Calculated properties

Formula	Functional	d_min(adatom–Ru) at the saddle point of the lowest-energy hopping path [Å]	z_TS − z_top(clean) for the lowest-barrier hop [Å]	Bader charge in the transition state (TS) of the easiest hop [e]	Magnitude of the adatom's Hirshfeld spin moment at the transition state of the lowest-barrier hop [Bohr magnetons]
single Ag atom adsorbed on Ru(0001) at a biaxial strain of −3%	r2SCAN+rVV10	2.66	2.28	0.08	0.00